DFT results

Within r2SCAN with half a core hole, an O atom (of a hydroxyl; neighbours Zn at 2.01 Å (which has 4 O), In at 2.29 Å (6 O), In at 2.40 Å (5 O); H at 0.993 Å; 0.99 Å from the defect) at interstitial H (charge +1; as a hydroxyl; nearest metals Zn at 2.3 Å, Zn at 2.3 Å, In at 2.6 Å, Ga at 2.8 Å and In at 3.0 Å) in amorphous multicomponent oxide with In, Ga and Zn cations in a mole ratio of 2:1:1 (convolved with a 1 eV broadening function, energies calibrated on the observed peak of ZnO) (remark: not checked against measurements; a learned potential made the glass) is found to have a cross section at the 1st of 2 maxima in the O K-edge NEXAFS spectrum of 0.89 Mb and an O K-edge XAS peak cross-section (peak 2 of 2) of 1.43 Mb.
An O atom (neighbours Zn at 1.89 Å (which has 4 O), In at 2.14 Å (6 O), Zn at 2.20 Å (5 O), In at 2.21 Å (6 O)) in InGaZnO4 with an amorphous structure (sample 3, generated by quenching, no defect introduced, smeared by 1 eV, energy axis anchored to the peak position measured for ZnO) was studied in r2SCAN with half a core hole (remark: not checked against measurements; a learned potential made the glass), where its cross section at the 1st of 4 maxima in the O K-edge NEXAFS spectrum equals 0.86 Mb, its O K-edge XAS peak cross-section (peak 2 of 4) equals 0.94 Mb, its O K-edge absorption cross section at the 3rd of 4 peaks equals 0.96 Mb and its absolute height of the 4th of 4 oxygen K-edge XAS peaks equals 0.77 Mb.
An O atom (neighbours Zn at 2.00 Å (which has 4 O), Zn at 2.03 Å (4 O), In at 2.08 Å (4 O), In at 2.20 Å (5 O); 2.93 Å from the defect) at an O vacancy (charge 0; the missing O was bonded to 2 In and 2 Zn; nearest metals Zn at 1.8 Å, In at 1.9 Å, Zn at 2.2 Å, In at 2.5 Å and In at 2.9 Å) in amorphous multicomponent oxide with In, Ga and Zn cations in a mole ratio of 2:1:2 (convolved with a 1 eV broadening function, energies calibrated on the observed peak of ZnO) was studied in r2SCAN with a full core hole (remark: not checked against measurements; a learned potential made the glass; it may ionize in a larger cell), where its cross section at the 1st of 4 maxima in the O K-edge NEXAFS spectrum equals 1.09 Mb, its O K-edge XAS peak cross-section (peak 2 of 4) equals 0.92 Mb, its O K-edge absorption cross section at the 3rd of 4 peaks equals 0.50 Mb and its absolute height of the 4th of 4 oxygen K-edge XAS peaks equals 0.48 Mb.
The mean spectrum of 8 random O atoms in amorphous multicomponent oxide with In, Ga and Zn cations in a mole ratio of 4:2:3 (sample 4, generated by quenching, no defect introduced, smeared by 1 eV, energy axis anchored to the peak position measured for ZnO) was studied in r2SCAN with a full core hole (remark: not checked against measurements; a learned potential made the glass), where its height of the only peak in the O K-edge absorption cross-section equals 0.84 Mb.